First-principles data

At the transition-state theory on RPBE with r²SCAN+rVV10's prefactor level, a single Ru adatom on Cu(100) with Pd in a quarter of its top layer (remark: not checked against measurements; the added element's arrangement is assumed; the prefactor is assumed, and may be tenfold off) shows an exchange rate per path with a surface atom at 25 °C of 410 s⁻¹, an exchange rate per path with a surface atom at 100 °C of 43000 s⁻¹, an exchange rate per path with a surface atom at 250 °C of 8.5e+06 s⁻¹ and an exchange rate per path with a surface atom at 400 °C of 1.6e+08 s⁻¹.
At the transition-state theory on PBEsol level, a lone W ad-atom on Mo(100) (remark: the same calculation in r2SCAN+rVV10 missed its lab check on barriers; the prefactor is assumed, and may be tenfold off) shows an exchange rate per path with a surface atom at 25 °C of 6.8e-14 s⁻¹, an exchange rate per path with a surface atom at 100 °C of 9.5e-09 s⁻¹, an exchange rate per path with a surface atom at 250 °C of 0.0070 s⁻¹ and an exchange rate per path with a surface atom at 400 °C of 12 s⁻¹.
At the transition-state theory on RPBE with PBEsol's prefactor level, a single Mo adatom on one pseudomorphic layer of Ti grown on Ta(110) (remark: not checked against measurements; the added element's arrangement is assumed; the prefactor is assumed, and may be tenfold off) shows an exchange rate per path with a surface atom at 25 °C of 0.066 s⁻¹, an exchange rate per path with a surface atom at 100 °C of 41 s⁻¹, an exchange rate per path with a surface atom at 250 °C of 62000 s⁻¹ and an exchange rate per path with a surface atom at 400 °C of 3.6e+06 s⁻¹.
At the transition-state theory on RPBE with r²SCAN+rVV10's prefactor level, a single ruthenium adatom on W(110) whose surface layer is a quarter Pb (remark: not checked against measurements; the adatom is metastable, as it's lower once it enters or rearranges the surface; the added element's arrangement is assumed; the prefactor is assumed, and may be tenfold off) shows an exchange rate per path with a surface atom at 25 °C of 2.9e-07 s⁻¹, an exchange rate per path with a surface atom at 100 °C of 0.0016 s⁻¹, an exchange rate per path with a surface atom at 250 °C of 32 s⁻¹ and an exchange rate per path with a surface atom at 400 °C of 7500 s⁻¹.
According to transition-state theory on r²SCAN+rVV10 with PBEsol's prefactor, a single molybdenum adatom on Ru(0001) whose surface layer is a quarter Sb (remark: not checked against measurements; the program warned about an electronic state; the slab's magnetism may be an artefact; the added element's arrangement is assumed; the prefactor is assumed, and may be tenfold off) has an exchange rate per path with a surface atom at 25 °C of 0.00076 s⁻¹, an exchange rate per path with a surface atom at 100 °C of 1.0 s⁻¹, an exchange rate per path with a surface atom at 250 °C of 4000 s⁻¹ and an exchange rate per path with a surface atom at 400 °C of 380000 s⁻¹.